{"compound": "Ru(0001)-(1×1)-H with H in all fcc hollows", "system": "F atom (in HF, which has no bond to the surface; bonded to H; donating an H bond to F) of reacted F2 (split into HF (with H from the slab, with no bond to the surface) and F (on Ru)), 0.99 nm⁻² coverage", "method": "r2SCAN on r2SCAN+rVV10 geometries", "remark": "other products may be lower", "Bader charge of F (ground state) [e]": -0.86, "Bader charge of F (with the core hole, counting its charge) [e]": -0.08, "adsorbate's gain of Bader electrons with the core hole (which overstates the charge transfer)": 0.23}